DFT results

Q: What does TASK give for Sn_In near the a-HfO2/a-In2O3 interface (a-In2O3 side of interface 1, d = 3.0 Å) (remark: one site in one model; a metastable level in HSE06; includes a wider rearrangement of the stack; the same calculation in HSE06 missed its lab check)?
A: The trap energy E_T − E_V for the +3/+2 transition, with respect to the a-In2O3 valence band is 1.00 eV.